{"compound": "tetragonal Ti₄Ru₅Al(101) slab", "space_group": "P4/mmm, No. 123", "system": "thickness t = 11.9 Å", "method": "r2SCAN+SOC", "remark": "doubtful: it includes the strain energy of another functional's geometry", "surface energy [J/m²]": 3.11}
{"compound": "monoclinic Co₅PtAl₈", "space_group": "P2/m, No. 10", "method": "r2SCAN", "mean distance from Pt to its 11 nearest neighbours [Å]": 2.629, "mean distance from Co to its 11 nearest neighbours [Å]": 2.556}
{"compound": "monoclinic Ca₃Pd₂As₄", "space_group": "C2/m, No. 12", "method": "r2SCAN+SOC", "volume [Å³ per atom]": 21.6}
{"compound": "cubic perovskite BaFeO₃", "system": "germanium replacing iron, substitution level 1/7", "method": "r2SCAN", "remark": "doubtful: the result may have an error that comes from the set-up or the analysis", "largest spin moment on one atom [μB]": 3.238}
{"compound": "Hf2Ti4In3", "space_group": "C2/m", "system": "(100) surface, 20.7 Å film", "method": "HSEsol", "remark": "doubtful: it includes the strain energy of another functional's geometry", "surface energy [J/m²]": 1.90}
{"compound": "tetragonal Y₃Ru₂Zn(101) slab", "space_group": "P4/mmm, No. 123", "system": "thickness t = 12.9 Å", "method": "GAM", "density of states within about 0.2 eV of the Fermi level [states/eV per atom]": 0.701}
{"compound": "trigonal SrAl₂Ge₂O₈", "space_group": "P3̄, No. 147", "method": "HSE06", "formation energy [eV per atom]": -2.55}
{"compound": "cubic MnZnFe₄O₈", "space_group": "F4̄3m, No. 216", "system": "neutral manganese-on-iron antisite, 28 atoms per supercell", "method": "PBEsol", "density of states within about 0.4 eV of the Fermi level [states/eV per atom]": 0.617, "spin polarisation near the Fermi level [%]": -84.36, "net spin moment of the cell [μB]": 19, "largest spin moment on one atom [μB]": 3.596}
{"compound": "monoclinic LaRuSn(001) slab", "space_group": "C2/m, No. 12", "system": "thickness t = 5.0 Å", "method": "HSE06", "ionization energy [eV]": 2.83}
{"compound": "tetragonal NbPd₂Al₃", "space_group": "P4/mmm, No. 123", "system": "vanadium replacing niobium, substitution level 1/4", "method": "LDA", "remark": "doubtful: it includes the strain energy of another functional's geometry", "substitution energy [eV]": 0.42}
{"compound": "CoCu3Al6", "space_group": "P3m1", "system": "Si substituting for Al (site 6 of 6), 1 in 18", "method": "PBEsol", "density of states within about 0.4 eV of the Fermi level [states/eV per atom]": 0.237}
{"compound": "C11b Cr₂Al", "space_group": "I4/mmm, No. 139", "system": "nickel replacing chromium, substitution level 1/18", "method": "optB88-vdW", "density of states within about 0.4 eV of the Fermi level [states/eV per atom]": 0.733}